{"compound": "NbTa2In2S6", "space_group": "R32, rhombohedral", "method": "r2SCAN", "occupied S 3p band center relative to the Fermi level [eV]": -3.90}
{"compound": "PbRb2I2F2", "space_group": "I4/mmm, tetragonal", "method": "r2SCAN shifted to the HSE06 gap+SOC", "ordinary-ray index of refraction at a wavelength of 589 nm": 1.87, "refractive index at 589 nm for light polarized along c": 2.34}
{"compound": "HfInCuSe3", "space_group": "P2_1/m, monoclinic", "method": "r2SCAN", "main component Vzz of the EFG tensor at Cu [×10²¹ V/m²]": 1.67, "η of the EFG at Cu": 0.09, "absolute value of the nuclear quadrupole coupling constant of copper [MHz]": 8.89, "highest zero-field quadrupole resonance frequency of the Cu nuclei [MHz]": 4.45, "main component Vzz of the EFG tensor at In [×10²¹ V/m²]": 2.10, "η of the EFG at In": 0.44}
{"compound": "SrNi4GeP2", "space_group": "P4/mmm", "method": "r2SCAN", "first-neighbor distance r(Ni–P) [angstrom]": 2.20, "first-neighbor distance r(Ni–Ge) [angstrom]": 2.37, "first-neighbor distance r(Sr–P) [angstrom]": 3.21}
{"compound": "CsFePO4·6H2O", "space_group": "Imm2, orthorhombic", "method": "r2SCAN+U shifted to the HSE06 gap", "n∞": 1.53, "ε∞": 2.35, "refractive index n (λ = 589 nm)": 1.55, "zero-frequency electronic birefringence Δn(0)": 0.011, "birefringence value (Δn) at λ = 589 nm": 0.011, "Abbe number": 66}
{"compound": "NpIn2ScO8", "space_group": "Cmmm, orthorhombic", "method": "r2SCAN+SOC", "VB spin splitting [meV]": 0.00, "spin-splitting parameter α of the valence band [eV Å]": 0.00, "magnitude of the conduction-band spin splitting [meV]": 0.00, "coefficient α of the linear-in-k spin splitting in the conduction band [eV Å]": 0.00}
{"compound": "PuInCaBr6", "space_group": "P-31c, trigonal", "method": "r2SCAN+U", "main component Vzz of the EFG tensor at Ca [×10²¹ V/m²]": 0.21, "η of the EFG at Ca": 0.43, "absolute value of the nuclear quadrupole coupling constant of calcium [MHz]": 0.207, "highest zero-field quadrupole resonance frequency of the Ca nuclei [MHz]": 0.043, "main component Vzz of the EFG tensor at In [×10²¹ V/m²]": 0.198, "η of the EFG at In": 0.85}
{"compound": "Ni5Zn4Te3O18", "space_group": "C2/c, monoclinic", "method": "r2SCAN+U", "first-neighbor distance r(Zn–O) [angstrom]": 1.89, "first-neighbor distance r(Te–O) [angstrom]": 1.90, "first-neighbor distance r(Ni–O) [angstrom]": 1.96}